Simulation summary

B4 ZnO, Ir incorporated on the Zn sublattice, charge +2, spin 1/2, about Cs symmetry, nucleus: Zn with 4 O at 1.94 to 2.01 Å, 3.5 Å from the atom with the most spin, mean of 2 alike by DD-PBE0 on HSE06 geometries (remark: sensitive to the k-mesh; the isotropic part lacks core polarization) => a_iso(⁶⁷Zn) 10.7 MHz, b(⁶⁷Zn) (hyperfine convention A∥ = a + 2b) 1.64 MHz